Calculated properties

Ni₂SrSiGe (Fmm2) by r2SCAN+rVV10 -> atomic volume 17.0 Å³ per atom
Heusler GaMnCo₂, uniaxially strained by -0.8% along [110] by DFT (r2SCAN) -> mean density of states in a window of roughly ±0.2 eV centred on EF 0.659 states/eV per atom, average Fermi velocity 2.281 10⁵ m/s, spin polarisation of the electronic states near the Fermi level 17.82 %, maximum spin magnetic moment on a single atom 2.993 μB, strain-induced change in total energy 0.587 meV per atom, uniaxial stress (tension positive) -2.189 GPa [lab value: unstrained GaMnCo2 (L21, Fm-3m): ordered moment 3 μB (for Mn)]
LaAg2Al2 (I4/mmm), -0.75% biaxial strain in the (110) plane by SCAN+rVV10 -> mean density of states in a window of roughly ±0.2 eV centred on EF 0.556 states/eV per atom, strain-induced change in total energy 0.803 meV per atom, average in-plane stress (σxx + σyy)/2 (tensile > 0) -0.837 GPa
SnAlAgS₄ (I4̄), fixed AgAlSnSe₄ cell by PBEsol+D3(BJ) -> computed lowest direct bandgap 1.500 eV
ZnRh₂Sr (R3̄m) by SevenNet-l3i5 (machine-learned potential) (remark: without LO-TO splitting) -> highest optical phonon frequency at Γ 266 cm-1
V₂Ta Laves phase (Fd3̄m), (111) in-plane biaxial strain of -0.8% by hybrid DFT (HSE06) -> lowest ω_opt(Γ) (< 0 if imaginary) 91.34 cm-1
inverse spinel SnMg₂O₄ (Imma) by sX-LDA -> computed lowest direct bandgap 4.125 eV
HgMgSi₂As₄ (I4̄) by DFT-PBEsol (remark: without LO-TO splitting) -> highest optical phonon frequency at Γ 383 cm-1
Mg₂CaH₆ (P4/mmm), (110) in-plane biaxial strain of +2.4%, no out-of-plane cell relaxation by DFT (LDA) -> strain-induced change in total energy 4.606 meV per atom, average in-plane stress (σxx + σyy)/2 (tensile > 0) 2.814 GPa
ZnMg₂O₃ (Immm) by DFT (LDA) -> computed bandgap energy 2.89 eV
Na₂KCsTe₂ (P4mm) by PET-OMAD-S+D3(BJ) (machine-learned potential) -> elastic stiffness c44 6.14 GPa, polycrystalline Poisson's ratio ν (Hill average) 0.310, aggregate compressional wave velocity VP 2.841 km s⁻¹, transverse sound velocity vt of the polycrystalline aggregate 1.491 km s⁻¹, ΘD (elastic) 152.8 K
BaNi2Pb2O7 (I4/mmm) by HISS (remark: not the ground state) -> atomic volume 13.0 Å³ per atom
L12 TiPt3 (Pm-3m) by hybrid DFT (HSE06) (remark: without LO-TO splitting) -> highest optical phonon frequency at Γ 173 cm-1
pyrite-type ZnO₂, (001) in-plane biaxial strain of +3% by TASK -> computed lowest direct bandgap 3.707 eV
Al₂GaYN₄ (Cm) by PET-OMAD-S (machine-learned potential) -> formation energy -1.13 eV per atom
NbTiC (I4₁md) by r2SCAN+SOC -> atomic volume 13.6 Å³ per atom
AgCaSI (R3̄m) by vdW-DF3-opt1 -> electron effective mass 0.33 m_e
CaPS₃ (R3̄) by SG4 -> electron effective mass 0.96 m_e
Al₂In₂Sc₃N₇ (R3̄m) by DFT (r2SCAN) -> hole effective mass mh* harmonically averaged over directions 0.587 m_e
CsCl-type PdMn, (110) in-plane biaxial strain of +1% by DFT (LDA) (remark: not the ground state) -> magnetic moment 2.13 μB/atom
Cr₂Ti (Fd3̄m), (001) in-plane biaxial strain of +3%, no out-of-plane cell relaxation by hybrid DFT (HSE06) (remark: without LO-TO splitting) -> highest optical phonon frequency at Γ 357 cm-1
Al₂Ru₅ (R3̄m), fixed Fe₅Al₂ cell by SevenNet-0 (machine-learned potential) (remark: without LO-TO splitting) -> highest optical phonon frequency at Γ 455 cm-1
AlIn₂N₃ (I4̄m2), (001) in-plane biaxial strain of +1.5% by M06-HF -> computed bandgap energy 7.76 eV
AlTi₂LaC (P4/mmm) by DFT (r2SCAN) -> lowest ω_opt(Γ) (< 0 if imaginary) -179.6 cm-1
BiVO₅ (C2/c) by PET-OMAD-S (machine-learned potential) -> atomic volume 15.8 Å³ per atom
Zn₈Pt₂NbTa (C2/m) by r2SCAN+SOC -> mean density of states in a window of roughly ±0.4 eV centred on EF 0.530 states/eV per atom
Pb₅Sn₃Rh₄ (P4̄3m), uniaxially strained by +1.2% along [110] by r2SCAN+rVV10+SOC -> computed bandgap energy 0.00 eV
GaTiSc₂ (P4/mmm), fixed Sc₂HfGa cell by HSEsol -> computed bandgap energy 0.00 eV
MgAuTa₂ (P4/mmm), fixed Ta₂AuAl cell by rVV10 -> mean density of states in a window of roughly ±0.2 eV centred on EF 0.639 states/eV per atom, average Fermi velocity 4.909 10⁵ m/s
AlZn (R3̄m) by DFT (r2SCAN) (remark: doubtful) -> average Fermi velocity 11.91 10⁵ m/s
Sn₃CoHf₂ (Cmmm) by SevenNet-0 (machine-learned potential) -> atomic volume 23.2 Å³ per atom
InNb₂C (R3̄m), fixed Zr₂InC cell by DFT (LDA) -> mean density of states in a window of roughly ±0.2 eV centred on EF 0.608 states/eV per atom, average Fermi velocity 3.812 10⁵ m/s